DFT results

With r²SCAN+rVV10, we obtain for orthorhombic Ba2Ge (Pnma) a bulk modulus of 25 GPa. With HSE06 hybrid DFT, we obtain for cubic calcium indium oxide (Fd-3m) an electron Fermi-surface complexity factor calculated with the HSE06 hybrid functional of 1, a me* (HSE06, lightest direction) of 0.33 mₑ, a maximum eigenvalue of the electron effective mass tensor at the HSE06 level of 0.33 mₑ, an assured electron complexity factor (HSE06) of 1, an assured HSE06 electron DOS effective mass of 0.32 mₑ and a HSE06 minimum same-k energy spacing from the lowest conduction band to the next near the conduction band minimum (up to 5 eV) of 3.58 eV. With r2SCAN meta-GGA, we obtain for a hexagonal Sc3Pd2In3(30-31) slab (P-62m) a surface formation energy of 1.34 J/m². With HSE06 hybrid DFT, we obtain for monoclinic LuTiO3Br (C2/m) an electronic part of the relative permittivity (εel) of 4.30, a minimum optical phonon frequency at q = 0 of 78 cm^-1 and a maximum phonon frequency ω_max at Γ (with NAC) of 814 cm^-1. Calculations on trigonal Y2OBr2 (P-3m1) with r²SCAN+rVV10 yield a density ρ of 5.33 g/cm^3, a signed distance to the hull of all other phases (positive above) of 195 meV per atom, an atomization energy per atom of 5.25 eV/atom and an electronic density of states at the Fermi level N(EF) of 0.08 per eV per atom. With HSE06+D3, we obtain for Bi2CdS4 (R-3m) a magnetization M of 0.00 Bohr magnetons per atom. With r2SCAN meta-GGA, we obtain for orthorhombic AgZnGaTe3 (C2221) a shear modulus of 20 GPa and a Young's modulus of 53 GPa. Calculations on the (20-25) surface of Nb7Zn6 (R-3m) with r2SCAN meta-GGA yield a surface formation energy of 2.15 J/m². Calculations on trigonal La7ScTi8Sb8O48 (P312) with r2SCAN meta-GGA yield a density ρ of 5.47 g/cm^3, a signed distance to the hull of all other phases (positive above) of 27 meV per atom and an atomization energy per atom of 5.95 eV/atom. With r2SCAN meta-GGA, we obtain for Li2PdAl (F-43m) a bulk modulus of 73 GPa. With optB86b-vdW, we obtain for orthorhombic NbTe3 (Cmcm) an interlayer sliding barrier of 9.90 meV/Å² and an interlayer sliding barrier (at the harder gap if there are two) of 9.90 meV/Å². With r2SCAN meta-GGA, we obtain for monoclinic Li7Ti11O24 (C2/m) a shear modulus of 70 GPa and a Young's modulus of 178 GPa. Calculations on a neutral vacant O site (Va(O)) in triclinic Y3InO6 (P1) (O-rich chemical potentials) with r2SCAN meta-GGA yield a ΔEf of 4.99 eV. Calculations on La28FePd11 (Cm) with r2SCAN meta-GGA yield a bulk modulus of 40 GPa. With r2SCAN meta-GGA, we obtain for a hexagonal Na6ZnO4(10-10) slab (P63mc) a surface formation energy of 0.54 J/m². Calculations on monoclinic Na2SnSe3 (P21/c) with DD-r²SCANH with spin-orbit coupling yield a calculated bandgap energy of 2.84 eV.